DFT results

Task: estimate the DFT-r2SCAN result for orthorhombic TlCNS(010) surface in Pbcm, no. 57 (6.7 Å film).
Answer: computed E$_{g}$ 2.72 eV

Q: What does DFT-HSE06 give for CoPt2Cu2 in R3m?
A: The computed E$_{g}$ is 0.00 eV.